1. Cu2MgTe2 (R-3m): r²SCAN+rVV10 volume 22.2 Å³/atom
2. LiYTe2 (I41/amd): r²SCAN+rVV10 density 5.09 g/cm³, energy above competing phases 27 meV/atom, cohesive energy 4.25 eV/atom